DFT (PBEsol) gives an AuSr2(001) slab [Pnnm] (11.2-Å-thick slab) a surface energy γ of 0.56 J/m². DFT (r2SCAN) predicts that an Au3Sb2Sn(100) slab [I4/mmm] (4.0-Å-thick slab) has a surface energy γ of 0.51 J/m². DFT (PBEsol) gives an Al5Pt4Rh(101) slab [P4/m] (5.6-Å-thick slab) a surface energy γ of 1.72 J/m². HSEsol gives a Pd5Sn(100) slab [C2/m] (12.4-Å-thick slab) (remark: doubtful: it includes the strain energy of another functional's geometry) a surface energy γ of 1.66 J/m². EAM (force field) gives a Cu2Ni(0001) slab [P-3m1] (18.4-Å-thick slab) a surface energy γ of 2.05 J/m². MACE-MPA-0 (machine-learned potential) gives a GaMgSc(10-10) slab [P6_3/mmc] (16.4-Å-thick slab) a surface energy γ of 1.38 J/m². optB88-vdW predicts that the (001) face of zinc(II) oxide (ZnO) [Pbca] (8.4-Å-thick slab) (remark: doubtful: it includes the strain energy of another functional's geometry) has a surface energy γ of 1.47 J/m². DFT (r2SCAN) predicts that the (11-20) surface of eta-Ti3N2 [R-3m] (8.9 Å film) has a surface energy γ of 2.85 J/m². DFT (PBEsol) gives an Ag2CaGeS4(100) slab [I222] (16.9-Å-thick slab) a surface energy γ of 0.25 J/m². DFT (PBEsol) gives a CoPdTiZr(110) slab [P4mm] (8.3-Å-thick slab) a surface energy γ of 1.83 J/m². DFT (PBEsol) gives a FeGeTa(10-10) slab [P-62m] (16.1-Å-thick slab) a surface energy γ of 2.82 J/m². PET-OMat-S (machine-learned potential) gives an Al4CoNi2Pt(110) slab [P4mm] (4.1-Å-thick slab) a surface energy γ of 1.61 J/m².